trigonal AlIn5As2Sb4 [P3m1, no. 156] by r2SCAN meta-GGA (remark: without LO-TO splitting) => top zone-centre optical mode 343 cm⁻¹
rhombohedral AlV3NbTa [R3m, no. 160] by DFT (PBEsol) => theoretical band-gap energy 0.0 eV
tetragonal AgY2Li [P4/mmm, no. 123] by HSE06 hybrid DFT => density of states N(E) averaged over approximately EF ± 0.2 eV 0.576 states/eV per atom, avg. Fermi velocity vF 5.362 10⁵ m/s, GH 26.33 GPa, VRH Young's modulus 66.10 GPa, elastic stiffness constant C11 74.23 GPa, elastic stiffness constant C12 37.39 GPa
monoclinic YIn3Sb2Se6 [Cm, no. 8] by PBE0-1/3 => theoretical band-gap energy 2.3 eV